We ran r²SCAN+D3(BJ) on Cd2InN in P63/mmc and found that its enthalpy of formation is 0.36 eV/atom.